First-principles data

LiRuO3 (C2/m) | N12 | density of states within about 0.4 eV of the Fermi energy: 0.492 states/eV per atom
(010)-oriented Al2B3As3Sb2 surface (#44), 7.5 Å film | r²SCAN+D3(BJ) (remark: doubtful: the cells may differ in a second way, such as a distortion that only some of them made, so their differences needn't come from the stated change) | γ_surf: 1.00 J m-2
TiPt2Zn2 (C2/m), (001) surface, 4.4 Å film | HSE06 | density of states within about 0.2 eV of the Fermi energy: 0.424 states/eV per atom
In2SnO5 (#63) | PBEsol | atomic volume: 14.2 Å3/atom
(010)-oriented TiAlNb2C4 surface (#12), 7.7 Å film | HSE12s | electron work function: 4.29 eV
Sb2SeTe2 (#2), chlorine dopant on a selenium site (Cl_{Se}) (6-fold site), 1 in 6 | HSE06+D3(BJ) (remark: doubtful: it includes the strain energy of another functional's geometry) | substitution energy: 0.08 eV
Hf2TaRu (P4/mmm), Sc substituting for Hf, 1 in 16 | r²SCAN+SOC (remark: doubtful: it includes the strain energy of another functional's geometry) | substitution energy: 0.29 eV
TiMo2Ge6 (#21), neutral antisite titanium on the germanium sublattice (Ti_{Ge}) (next to 5 Ge, 2 Mo and 3 Ti), 36-atom cell, from the pure elements | r2SCAN | E_f: -0.37 eV
(100)-oriented Sc5AsTe5 surface (#12), 6.0 Å film | r2SCAN | calculated VBM–CBM gap: 0.00 eV
HfZrV4 (#216), neutral antisite hafnium on the vanadium sublattice (Hf_{V}), 24-atom cell | PBEsol | density of states within about 0.4 eV of the Fermi energy: 1.707 states/eV per atom
NbW2ReSe8 (#44), neutral tungsten vacancy (V_{W}), 24-atom cell, from the pure elements | PET-OMAD-S+D3(BJ) (machine-learned potential) | E_f: 4.54 eV
Pt3In2 (#194), sodium dopant on an indium site (Na_{In}) (site 2 of 3), 1 in 16 | PBEsol | density of states within about 0.4 eV of the Fermi energy: 0.318 states/eV per atom
Ag2TcI6 (#148), bismuth dopant on a technetium site (Bi_{Tc}), 1 in 4 | r²SCAN+rVV10 | density of states within about 0.4 eV of the Fermi energy: 0.791 states/eV per atom
Ti2WB2, slab model of the (100) surface, about 9 Å thick (on the ordered crystal's own axes), with Hf for the outermost Ti | SG4 | density of states within about 0.2 eV of the Fermi energy: 0.588 states/eV per atom
(101)-oriented Zr4CuGa surface (#124), 6.1 Å film | EV93 | electron work function: 3.11 eV
Sn3PtS4Se4 (#6), neutral oxygen interstitial (O_{i}), 24-atom cell, from the pure elements | SevenNet-l3i5+D3(BJ) (machine-learned potential) | E_f: -1.07 eV